DFT results

compound	case	functional	remark	absolute vacuum-level difference between the two surfaces [eV]
unsupported (100) nanosheet comprising 6 cationic layers of antipolar Pbca-HfO2	top and bottom surfaces each with 1 H2O added per 26 Å², Miller indices of the 10.0 × 5.2 × 5.0 Å cell	PBEsol on r2SCAN+rVV10 geometries	not checked against measurements; sensitive to the arrangement of H	0.00